Computed values

With CCSD(T)//ωB97X-D3(BJ), we obtain for gas-phase OH⁺ formation via e⁻ + MoCl₄(OH) → MoCl₄ + OH⁺ + 2e⁻ (remark: not checked against measurements; some of this molecule's thresholds have a large triples correction) a thermochemical threshold at 0 K of 15.49 eV.
Calculations on a-InGaZnO₄ with interstitial O (at a site where it rests at charge 0 as a peroxide ion, with O bonded to Ga at 2.05 Å, and O bonded to In at 2.15 Å, In at 2.21 Å, In at 2.65 Å) with r²SCAN (remark: a learned potential made the glass; not checked against measurements, and a related check on crystals missed; a single hole may be bound too weakly; one site in one model; includes a lasting rearrangement of the glass) yield a correlation energy U of -0.13 eV.
Calculations on INT1 on the aqueous pathway for OH⁻ scission of the Si–Si bond of the silicon model cluster Si(SiH₃)F₂–SiH₃ (2 further explicit waters, etchant at 1 mol/L, associative path; at this point: adduct) with ωB97M-V/SMD//B3LYP-D4 yield a Si-Si Wiberg bond order (bond to the leaving group) of 0.91, an IAO charge on the central Si atom of 1.19 e, a leaving-silicon IAO charge of 0.31 e and a Si-O Wiberg bond order (new bond) of 0.68.
Calculations on the reaction N-GaEt2* + NH3 + NH3 → N-GaEt(NH2)* + C2H6 + NH3 (co-reactant's ligand exchange; following N-H* + GaEt3 → N-GaEt2* + C2H6; the grafted Ga is bonded to one N and one NH2 of the surface) on β-Si₃N₄(0001) (NH₂: 6.0/nm², NH: 6.0/nm²) (1.50 nm² cell) with r2SCAN+rVV10 (remark: this method missed its lab check on barriers) yield an activation energy from the adsorbed state of 1.74 eV, a relative energy of the TS (separated reactants = 0) of 0.91 eV and an Ea,rev (from adsorbed products) of 1.74 eV.
With PBEsol (partly with r2SCAN force constants) + T-matrix and Boltzmann transport, we obtain for vanadium substituting for carbon in beta-carborundum (charge +1, 2 unpaired electrons, V relaxed off the site, like an interstitial beside a vacancy, no free-carrier scattering, 1e20 defects/cm³) (remark: the same calculation in r2SCAN missed its lab check on dopants that give free carriers; leaves out scattering by the defect's spin or reorientation; sensitive to a small gap between the defect's levels) a mean phonon-defect scattering rate at 2 THz (mass perturbation only) of 0.16 ns⁻¹, a mean phonon-defect scattering rate at 3 THz (mass perturbation only) of 0.99 ns⁻¹, a mean phonon-defect scattering rate at 4 THz (mass perturbation only) of 4.2 ns⁻¹, a mean phonon-defect scattering rate at 6 THz (mass perturbation only) of 55 ns⁻¹, a mean phonon-defect scattering rate at 8 THz (mass perturbation only) of 89 ns⁻¹ and a mean phonon-defect scattering rate at 12 THz (mass perturbation only) of 42 ns⁻¹.
With ωB97M-V/SMD//B3LYP-D4, we obtain for the second transition state in the aqueous cleavage of the Si-O bond of Si(OSiH3)2(O⁻)-OSiH3 (a cluster model of SiO2 in an alkali) by HF2⁻ (3 further explicit waters, etchant at 1 mol/L, associative path; at this point: Si-O breaks) (remark: continuum solvation is poor at so high a charge) a Wiberg bond order (WBO) of the silicon–oxygen bond to the leaving group of 0.18, an IAO charge on the central Si atom of 1.94 e and a leaving-oxygen IAO charge of -1.05 e.
With RPBE+D4, we obtain for F dopant at the coincidence-site-lattice interface between Ru(0001) and two stacked graphene sheets (one solute atom per 0.82 nm², matched at 13:16 surface cells, rotated by 13.9°, graphene strained by -1% and -1%) (remark: the same calculation in r2SCAN missed its lab check; an idealized interface, with no sites tried inside the graphene; its dispersion energy is unsure; its electronic state is unsure) a Δ(2γ_int) per solute atom in the Rice-Wang model, solute on the Ru fracture surface (negative = embrittling) of -2.12 eV.
Calculations on the 108 O atoms in amorphous InGaO_x (In/Ga = 1/5) (defect-free, quenched sample 6) with LAK on r2SCAN geometries (remark: such values missed their lab check; a learned potential made the glass) yield a ¹⁷O C_Q magnitude averaged over all sites of 4.90 MHz, an average absolute nuclear quadrupole coupling constant (C_Q) of ¹⁷O for the 6 sites with 2-fold metal coordination of 4.77 MHz, an average absolute nuclear quadrupole coupling constant (C_Q) of ¹⁷O for the 94 sites with 3-fold metal coordination of 5.05 MHz and an average absolute nuclear quadrupole coupling constant (C_Q) of ¹⁷O for the 8 sites with 4-fold metal coordination of 3.21 MHz.
Calculations on the band of the bend of CH bonded to two C and two Mo (mixed with the bend of CH bonded to two C and Mo; C-C stretch of CH bonded to two C and Mo; the 4th highest in wavenumber of 7 such; 2 modes per cell) at the reacting site before the step C5H5* → C5H4* + H* (earlier: Cp is adsorbed alone) on bare molybdenum (110) substrate (1.1 nm² cell) with r2SCAN+rVV10 yield a relative contribution of the named vibration to the band of 51 %.
With DD-r2SCAN, we obtain for the complex formed by scandium substituting for gallium and beryllium in an interstitial position (Sc_Ga–Beᵢ) in α-gallium(III) nitride (in its lowest form at each charge) (remark: not checked against measurements) a V_rel (q = +2, EF = VBM) of 12.3 Å³, a relaxation volume of the defect with charge +2, electron chemical potential at the CBM of 24.4 Å³, a change in formation energy per unit tensile biaxial strain in the (001) plane for charge state +2 with the Fermi level at the valence band maximum of -288 meV/%, a minimum ∂E_form/∂ε over orientations, uniaxial tension along [100] with lateral relaxation, charge state +2, Fermi level at Ev of -108 meV/% and a formation energy change per unit tensile strain under [100] uniaxial stress, highest value over orientations, q = +2, EF at the valence band maximum of -75 meV/%.
With r2SCAN on HSE06 geometries, we obtain for silver substituting for aluminum (Ag_Al) in sapphire (aluminium oxide) (charge 0, spin 1, about C3 symmetry, nucleus: Al with 6 O at 1.82 to 1.99 Å, 3.25 Å from the atom with the most spin, mean of 3 alike) (remark: the sign means little, as η is near 1) a quadrupole coupling constant CQ(²⁷Al) of -2.93 MHz.
With DD-RSH-CAM, we obtain for tungsten in an interstitial position (Wᵢ) in cubic Al8 As7 Sb1 in F4̄3m (an ordered alloy) a dNN(W–Al) at q = +2 of 2.63 angstrom, a dNN(W–Al) at q = +1 of 2.57 angstrom and a dNN(W–Al) at q = 0 of 2.57 angstrom.
Calculations on the etch step (*O)SiF3 + H(g) → *O• + SiHF3(g) (H• breaking the last Si-O back bond, from the Si side; once the site has reacted with 1 HF) on α-quartz SiO2(0001) with 9.7 F per nm² (1.44 nm² cell) with transition-state theory on HSE06-D3(BJ)//r2SCAN+rVV10 (remark: this method missed its lab check on barriers; a lower path may exist; its electronic state is in doubt; semilocal DFT tends to lower or remove radicals' barriers) yield a log10(r/s⁻¹) for barrier crossing per vacant site from the gas at 1 Torr and 25 °C of -38.2, a log10(r/s⁻¹) for barrier crossing per vacant site from the gas at 1 Torr and 250 °C of -19.6 and a log10(r/s⁻¹) for barrier crossing per vacant site from the gas at 1 Torr and 600 °C of -9.7.
With HSE06, we obtain for the complex formed by magnesium substituting for hafnium and hydrogen in an interstitial position (Mg_Hf–Hᵢ) in HfZrO₄ (hafnium zirconate) in Pc (net spin 1 μB at charge 0 and 0 μB at charge -1, in a metastable form at charge 0) (remark: one charge is never the lowest (negative U)) a ΔQ in the one-dimensional configuration coordinate diagram (0/-1) of 3.97 amu^½ Å and a largest single-atom relaxation between charge states 0 and -1 of 0.59 angstrom.
With rev-vdW-DF2//r2SCAN+rVV10, we obtain for the etch step (*Si)2SiI2 + I2(g) → (*Si)SiI3 + *SiI (I2 breaking the Si-Si back bond; once the site has reacted with 1 HI) on Si(111) with a single hydrogen atom chemisorbed on each first-layer silicon atom (1.15 nm² cell) (remark: not checked against measurements; a ligand bridges two atoms, which the equation doesn't show; other bonds change too) an energy of the product state with respect to the non-interacting reactants of 1.01 eV.
Calculations on one N2 molecule in a-GeS₂ (at one cell's bottleneck, centred 2.48 Å from the nearest atom of the undisturbed glass, closest contact N to S 2.76 Å, at the transition state) with r2SCAN+rVV10 (remark: a learned potential made the glass; one of the path's saddles is unconfirmed, so the barrier may be too low) yield a highest harmonic eigenfrequency of the guest with the glass immobilised of 2470 1/cm, a harmonic wavenumber ν̃ of the 2nd highest guest mode in a rigid glass matrix of 230 1/cm, a 3rd highest harmonic frequency of the guest (host atoms fixed) of 200 1/cm, a harmonic wavenumber ν̃ of the 4th highest guest mode in a rigid glass matrix of 100 1/cm and a harmonic wavenumber ν̃ of the 5th highest guest mode in a rigid glass matrix of 70 1/cm.